DFT results

Within r2SCAN, the 21 Ga atoms in a-In–Ga–Zn–O with cation ratio In:Ga:Zn = 1:3:6 (quenched sample no. 6, free of defects) (remark: not checked against measurements; a learned potential made the glass) is found to have an initial-state Ga 1s core-level shift (CLS) from the mean binding energy of all Ga sites, averaged over the 19 with 4 O nearest neighbours of 0.00 eV.
a regular Al-O bond near the interface of amorphous Al2O3 on monolayer WSe2 (1.8 Å into the amorphous Al2O3 from interface 1, total charge 0, reaction: among the atoms of Al-O + H2, a step that breaks Al-O and H-H and forms Al-H, Al-O and O-H) was studied in r2SCAN+rVV10 + harmonic transition-state theory (remark: one path at one site in one model; a more direct path may be much lower; only H's modes are counted; no tunnelling; not checked against measurements), where its forward H/D kinetic isotope effect at 125 °C equals 1.2, its forward H/D kinetic isotope effect at 400 °C equals 1.4, its hydrogen/deuterium rate ratio of the back reaction at 125 °C equals 1.4 and its hydrogen/deuterium rate ratio of the back reaction at 400 °C equals 1.3.
Within r2SCAN+rVV10, the reaction Ti-O + H2 → Ti-H + H-O of one molecule with one Ti-O bond in amorphous-phase SrTiO3 (attack on Ti in one TiO5 unit, breaking a representative 1.74 Å bond to O with 1 Ti and 3 Sr neighbors at 111°, 127° and 142° to that bond) (remark: barely checked against measurements; a learned potential made the glass; other bonds change too; probably about 0.2 eV too low, to judge by coupled cluster on molecules; the search is unsure in glasses with a metal; reducing the cations instead may be far more favourable; the attacked bond doesn't fully break) is found to have a reaction barrier measured from the free molecule and the empty glass of 1.60 eV.
A Sr–vacancy defect pair (Sr_Hf–V_O) in m-HfO2 (O sublattice position coordinated by 3 Hf atoms, mean separation 2.08 Å, total spin magnetization 0 μB (charge state +2), 1 μB (charge state +1), metastable state of the +2 defect) was studied in HISS (remark: may be a broken-symmetry spin state; one charge is never the lowest (negative U); the host itself traps this carrier about as well; this method missed its lab check), where its (+/2+) defect level above the top of the valence band equals 0.77 eV and its (+/2+) defect level below the bottom of the conduction band equals 5.81 eV.
Within HSE06, an interfacial Ge dangling bond (Si₂Ge back-bonds) at SiO2 on unstrained Si0.5Ge0.5(001) (0.9 Å into the Si0.5Ge0.5 from interface 1, total charge 0, reaction: Ge• + HCl → Ge-Cl + H) (remark: one path at one site in one model; an end point may not be fully relaxed; not checked against measurements) is found to have a ΔE_rxn (separated reactants → separated products) of 1.21 eV.
Within r2SCAN ΔSCF on HSE06 geometries, an added Sb atom (bonded to 3 C at 2.14 to 2.19 Å; 0.3 Å into the 4H-SiC from the interface at the Si face (0001) of 4H-SiC) at a Si dangling bond (backed by three C) with Sb in place of the Si (charge 0; 0.3 Å into the 4H-SiC from the interface at the Si face (0001) of 4H-SiC) in a stack of 4H-SiC/SiO2 heterostructure formed on the polar faces (remark: atoms' shifts narrowly missed their lab check; one small model of the interface) is found to have a difference of the Sb 3d binding energy from that of gaseous SbH3 (the solid's counted from the valence band maximum of 4H-SiC, and the gas's from the vacuum level) of -8.11 eV.
Within r2SCAN+rVV10, vacancy-compensated Gd-doped HfO2 in the antipolar Pbca structure, 6.25% Gd on cation sites, 1.56% V_O on O sites (film constrained in plane to the (111) net of the polar phase, biaxially strained by -1%, own lowest-energy orientation, alloy modeled by one Hf30Gd2O63 SQS) (remark: not checked against measurements) is found to have a total energy difference with respect to the Pca2_1 ferroelectric film of -16.1 meV per formula unit.
the reaction MoCl4(g) + 2 SiH3Cl(g) → MoSi2(s) + 6 HCl(g) was studied in ωB97M-V with measured sublimation enthalpies and rev-vdW-DF2's formation energy of the solid (remark: this method missed its lab check), where its reaction enthalpy at 298 K equals -0.78 eV.
A surface Si atom (bonded to O and 2 C, and to C of the adsorbate; 1.3 Å below the adsorbate-free surface's top heavy atom) beside reacted NiCp2 (turned into C11H13Ni (with CH3 from the slab, on Si)) on TMS-functionalized α-cristobalite SiO2(101) with 2.4 O-TMS and 2.4 OH per nm² (0.61 nm⁻² coverage) was studied in r2SCAN ΔSCF on r2SCAN+rVV10 geometries (remark: its lab check passed, but had no case like this; one of several forms of this termination; other products may be lower), where its Si 2p3/2 core ionization energy (relative to the vacuum level of the surface with no adsorbate, calibrated using one experimental peak) equals 105.36 eV, its Si 2p3/2 CLS relative to the substrate component equals -2.48 eV, its Si 2p3/2 CLS in the initial-state approximation, relative to the substrate peak equals -1.93 eV and its Si 2p3/2 core-level shift from the substrate line (final-state part only) equals -0.55 eV.
layered hexagonal AlN (layers constrained to be planar) with 8.33% of the cations replaced by Y atoms that fill adjacent basal planes one after another (Al44Y4N48 supercell, cell shape and volume relaxed to zero stress) was studied in r2SCAN+rVV10, where its effective coordination number around Al equals 4.6, its average bond distance of Al to its bonded neighbors equals 1.960 Å, its effective coordination number around Y equals 4.8, its average bond distance of Y to its bonded neighbors equals 2.166 Å, its effective coordination number around N equals 4.5 and its average bond distance of N to its bonded neighbors equals 1.969 Å.
Within harmonic transition-state theory on rev-vdW-DF2, TaCl2* + CH3* formation from Ta(CH3)Cl2* on the (10-11) plane of ε-TaN with a terminating N layer (remark: this method missed its lab check on barriers) is found to have a log10 k_f(200 °C) in s⁻¹ of 4.5, a log10 k_f(300 °C) in s⁻¹ of 5.8, a log10 k_f(400 °C) in s⁻¹ of 6.8 and a log₁₀(k_−1/s⁻¹), reverse step, per site with θ = 1 for each reacting adsorbate, T = 300 °C of 3.9.
Within harmonic transition-state theory on optB88-vdW//rev-vdW-DF2, the reaction Rh(cyclo[CCH2CH2CHCHCH2CH2CH])(EtCp)* → Rh(EtCp)* + cyclo[CCH2CH2CHCHCH2CH2CH]* on Rh(100) (remark: the same calculation in rev-vdW-DF2 missed its lab check on barriers; an adsorbate's ring lies on the surface, and has nearly left its metal; a much lower path may exist; DFT didn't follow the whole path; the saddle is mainly another motion than the bond's breaking) is found to have a log10 k_f(200 °C) in s⁻¹ of -4.6, a log10 k_f(300 °C) in s⁻¹ of -1.5 and a log10 k_f(400 °C) in s⁻¹ of 0.7.